Simulation summary

Sc$_4$CoZn$_3$ (P4/mmm) | r²SCAN | nearest neighbours (Sc–Co): 2.76 Å | nearest neighbours (Sc–Zn): 2.87 Å
PaHIBr (R3m) | r²SCAN+rVV10 | nearest neighbours (Pa–H): 2.26 Å | nearest neighbours (Pa–Br): 3.04 Å | nearest neighbours (H–I): 3.18 Å
BaSbO$_2$At (Cmcm) | r²SCAN+rVV10 | nearest neighbours (Sb–O): 2.11 Å | nearest neighbours (Ba–O): 2.71 Å | nearest neighbours (Ba–At): 3.55 Å
HfNi$_{15}$ (P4/mmm) | r²SCAN | nearest neighbours (Ni–Ni): 2.44 Å | nearest neighbours (Hf–Ni): 2.51 Å
Na6MgO4 (P63mc) | r²SCAN | nearest neighbours (Mg–O): 1.95 Å | nearest neighbours (Na–O): 2.31 Å
VFe$_4$Al$_3$ (P4/mmm) | r²SCAN | nearest neighbours (V–Fe): 2.43 Å | nearest neighbours (Fe–Al): 2.50 Å
TlPdIO$_6$ (P312) | r²SCAN | nearest neighbours (I–O): 1.90 Å | nearest neighbours (Pd–O): 2.00 Å | nearest neighbours (Tl–O): 2.81 Å
Bi$_2$ZnO$_6$ (P$\bar{3}$1m) | r²SCAN | nearest neighbours (Bi–O): 2.12 Å | nearest neighbours (Zn–O): 2.16 Å
CoNiGa2 (Cmcm) | r²SCAN | nearest neighbours (Co–Ga): 2.49 Å | nearest neighbours (Ni–Ga): 2.49 Å
Rb$_2$CuFe(CN)$_6$ (I4/mmm) | r²SCAN | nearest neighbours (C–N): 1.17 Å | nearest neighbours (Fe–C): 1.87 Å | nearest neighbours (Cu–N): 1.96 Å | nearest neighbours (Rb–N): 3.54 Å
Y$_5$Al$_2$Bi$_2$ (Cmce) | r²SCAN+rVV10 | nearest neighbours (Al–Al): 2.75 Å | nearest neighbours (Y–Al): 3.11 Å | nearest neighbours (Y–Bi): 3.21 Å
La4Ru2Ag (P1) | r²SCAN | nearest neighbours (La–Ru): 2.46 Å | nearest neighbours (Ru–Ag): 2.92 Å